Calculated properties

With transition-state theory on HSE06-D3(BJ)//r2SCAN+rVV10 with a ωB97M-V cluster correction, we obtain for the etch step (*Ge)SiF3 + *Ge-F → *Ge + *Ge + SiF4(g) (SiF4 leaving, with a neighbour's F; once the site has reacted with 2 F2; Ge in place of three of the site's Si neighbours) on Si(100)(2×1)-F, one F atop each dimer atom (1.18 nm² surface cell) (remark: r2SCAN+rVV10 missed its lab check on barriers) a log10 of the rate constant for crossing the barrier (in s⁻¹) at 25 °C of 2.0, a log10 of the rate constant for crossing the barrier (in s⁻¹) at 250 °C of 6.7 and a log10 of the rate constant for crossing the barrier (in s⁻¹) at 600 °C of 9.2. Calculations on a Ga atom (bonded to 5 O; 3.17 Å from the defect) at interstitial H (charge -1; as a hydroxyl; nearest metals Zn at 2.4 Å, Ga at 2.5 Å, In at 2.5 Å, In at 3.0 Å and Ga at 3.2 Å) in non-crystalline In–Ga–Zn oxide with [In]:[Ga]:[Zn] = 2:2:1 with r2SCAN (remark: such values missed their lab check; a learned potential made the glass; it may ionize in a larger cell; metals trap two of the electrons, and in HSE06 such forms are almost never as stable as charge +1) yield a ⁷¹Ga C_Q of -16.0 MHz and an electric field gradient asymmetry parameter of 0.80. With LAK on r2SCAN geometries, we obtain for a Zn atom (neighbours O at 1.95, 2.00, 2.06 and 2.23 Å; nearest metal Zn at 2.73 Å; 1.96 Å from the defect) at an O vacancy (charge +1; the missing O was bonded to 1 Ga and 2 Zn; nearest metals Zn at 1.6 Å, Zn at 2.0 Å, Ga at 2.8 Å, Ga at 3.2 Å and Ga at 3.4 Å) in amorphous gallium zinc oxide with an atomic Ga:Zn ratio of 1:1 (remark: not checked against measurements; a learned potential made the glass; the isotropic part lacks core polarization; this form is never the stable one in HSE06) an A_iso(⁶⁷Zn) of 104 MHz, a principal ⁶⁷Zn hyperfine coupling constant of smallest magnitude of 95.0 MHz, a principal ⁶⁷Zn hyperfine coupling constant of intermediate magnitude of 97.0 MHz and a principal ⁶⁷Zn hyperfine coupling constant of largest magnitude of 120 MHz. With LC-ωPBE-D3(BJ)/SMD//B3LYP-D4 with no outer waters, we obtain for the aqueous half-reaction [MoO2F3(OH)]²⁻ + H⁺ + e⁻ ⇌ [MoOF3(OH)2]²⁻ (remark: the same calculation in ωB97M-V/SMD missed its lab check; the method's mean absolute error on like measurements is 0.44 V) a standard reduction potential vs. SHE of 0.38 V. Calculations on the dissociation of adsorbed CHCHCHCCHC into adsorbed CCHCHCCHC and H on Rh(111) with RPBE//rev-vdW-DF2 yield a transition-state energy relative to the adsorbed reactant of 0.37 eV. Calculations on a Cl atom (in Cl3Hf; bonded to Hf; one of 3 alike) of the adsorbed product of the step Si-H* + HfCl4 → Si-HfCl3* + HCl on H/Si₀.₅Ge₀.₅(100)-(2×1) with two H per dimer, one on each atom (surface coverage 0.82 nm⁻²) with PBEsol ΔSCF on r2SCAN+rVV10 geometries (remark: not checked against measurements; one random arrangement of the alloy; the product may have lower forms) yield a Cl 2p3/2 BE shift (reference: Cl attached to Hf in HfCl₄ vapor) of -1.86 eV. With CCSD(T)//PBE0-D3(BJ), we obtain for the gas-phase reaction CH3CH2C(O)CHCHCCH → CH2C(O)CHCHCCH + CH3 (remark: not checked against measurements) a Δ_rH(298 K) of 349.6 kJ mol⁻¹. With r2SCAN + T-matrix and Boltzmann transport, we obtain for Oᵢ in Al1 Sb1 in F4̄3m (defects of charge -2 at 1 × 10²⁰ cm⁻³, no scattering by free electrons or holes) (remark: this method missed its lab check on dopants that give free carriers; the defect's scattering is probably a little low) a mean defect scattering rate of 0.5 THz phonons of 0.21 ns⁻¹, a mean defect scattering rate of 1 THz phonons of 3.9 ns⁻¹, a mean defect scattering rate of 1.5 THz phonons of 40 ns⁻¹, a mean defect scattering rate of 2 THz phonons of 95 ns⁻¹ and a mean defect scattering rate of 3 THz phonons of 120 ns⁻¹. Calculations on Cl occupying the oxygen site in amorphous 4:1:1 In-Ga-Zn oxide (O site with Zn–O = 2.02 Å and In–O = 2.16, 2.16, 2.39 Å before defect formation) with DD-PBE0 (remark: a learned potential made the glass; not checked against measurements; one site in one model) yield a transition level ε(+/−) measured down from the CBM of -0.64 eV. Calculations on the gas-phase dissociative electron attachment e⁻ + GeCl3(OEt) → GeCl3 + OEt⁻ with r2SCAN-D4//ωB97X-D3(BJ) (remark: not checked against measurements) yield a 0 K thermochemical limit for the reaction of 1.86 eV. Calculations on an In atom (bonded to 5 O; 3.78 Å from the defect) at an O vacancy (charge +2; the missing O was bonded to 1 In and 3 Zn; nearest metals In at 1.6 Å, Zn at 2.5 Å, Zn at 2.5 Å, Zn at 2.7 Å and Ga at 3.0 Å) in non-crystalline In–Ga–Zn oxide with [In]:[Ga]:[Zn] = 1:1:4 with HSE06 on r2SCAN geometries (remark: such values missed their lab check, which had only other elements; a learned potential made the glass) yield a ¹¹⁵In NMR quadrupolar coupling parameter C_Q of 173 MHz. With PBE0-D3(BJ)//ωB97X-D3(BJ), we obtain for the splitting of a free C₄H₂ molecule into neutral CHCCC and H fragments (parent molecule: butadiyne) (remark: not checked against measurements) a bond dissociation energy (BDE) at 0 K of 5.47 eV. Calculations on oxygen trapped by the titanium vacancy in Si2 Ti1 in Fddd (O coordinated by 2 Si) with r2SCAN yield a Bader charge on O of -1.64 e and an O Bader volume of 12.3 Å^3. With r2SCAN+rVV10, we obtain for a short-circuited Ru(0001)/Hf₀.₅Zr₀.₅O₂(001)/Ru(0001) capacitor with a polar Pca2_1 film (thickness: 8 cation planes, alloy: ordered, electrodes: hcp Ru strained to the film, model: abrupt single-domain, P reference: cubic fluorite) (remark: not checked against measurements; the electrode is strained by up to 5.9%) a through-thickness electric field in the film (positive along P, negative against it) of 1.2 MV/cm. With transition-state theory on ωB97M-V//r2SCAN+rVV10, we obtain for the reaction [C4H10O3P]* + Ru(chd)(CO)3 → [C4H10O3P]Ru(chd)(CO)2* + CO (Ru(chd)(CO)3 = tricarbonyl(1,3-cyclohexadiene)ruthenium) at a full inhibitor layer of butylphosphonic acid (bound by BuPO3H2 + OH* → PC4H10O3* + H2O; 0.7 per nm²) on methylated amorphous SiO2 (a model of SiOCH), with 2.8 Si-CH3 and 1.4 OH per nm² (1.45 nm² cell, gas at 10 Pa) (remark: not checked against measurements; an unconfirmed saddle; one patch of a glass that a learned potential made; the slab may have a lower form; with estimated vibrations) an Arrhenius activation energy at 250 °C, relative to the adsorbed state of 2.45 eV, a decadic logarithm of the rate coefficient in s⁻¹ for reaction out of the adsorbed state at 250 °C of -12.1, a log10(k_rev/s⁻¹) at 250 °C of 1.0 and a decadic logarithm of the reaction probability per incident molecule at 250 °C of -24.0. With ωB97M-V//ωB97X-D3(BJ), we obtain for the gas-phase dissociation Te(SiH3)2⁺ → Te(SiH3) + SiH3⁺ (remark: not checked against measurements) a D(0 K) of 2.47 eV.